crystal & system & functional & remark & adsorption energy before reaction (negative if bound) [eV] & reaction energy (from the separated reactants to the product) [eV] \\
\hline
α-cristobalite SiO$_{2}$(101) surface with 4.9 single silanols/nm² & etch step (*O)2SiF2 + H2(g) → (*O)SiHF2 + *OH (H2 breaking the Si-O back bond; once the site has reacted with 1 HF), 1.63 nm² supercell & r2SCAN+rVV10 & not checked against measurements & -0.09 & 0.94 \\
dimer-reconstructed Si(100)-(2×1) surface with each dimer atom capped by one H & etch step (*Si)2(*SiH)SiH + HBr(g) → (*Si)(*SiH)SiHBr + *SiH (HBr breaking the Si-Si back bond), surface unit cell of 1.18 nm² & rev-vdW-DF2//r2SCAN+rVV10 & not checked against measurements & -0.17 & -0.23 \\
adsorbate-free Si(001)-(2×1) with one Ge atom immediately below the reaction site & reaction Si2H6(g) → Si2H5* + H* (dissociative adsorption) at the two atoms of one dimer (bare Si and bare Si), surface cell area 2.36 nm² & RPBE//r2SCAN+rVV10 & not checked against measurements & 0.14 & -1.61 \\